When MnNa2F5 (P21/c, #14) is calculated with r²SCAN+U shifted to the HSE06 gap, the n∞ is 1.44, the ε∞ is 2.06, the n(589 nm) is 1.45, the birefringence in the long-wavelength limit is 0.071, the birefringence value (Δn) at λ = 589 nm is 0.076 and the Abbe number is 56.
When AmAg3Se3 (R-3, #148) is calculated with r2SCAN meta-GGA, the Am spin moment magnitude (with SOC) is 5.90 μB and the total spin mag. moment incl. SO coupling is 5.86 μB per formula unit.
When Al2ZnPt2NiZr3 (Amm2, #38) is calculated with r2SCAN meta-GGA, the L* is 80, the a* (CIELAB colour) is -1, the colour coordinate b* is 5 and the CIELAB chroma C* is 5.
When SrAg6In6 (Immm) is calculated with r2SCAN meta-GGA, the orbital-resolved DOS at EF for Sr 4d (eV⁻¹ per Sr atom) is 0.64, the orbital-resolved DOS at EF for Ag 4d (eV⁻¹ per Ag atom) is 0.052, the orbital-resolved DOS at EF for In 5s (eV⁻¹ per In atom) is 0.072 and the orbital-resolved DOS at EF for In 5p (eV⁻¹ per In atom) is 0.37.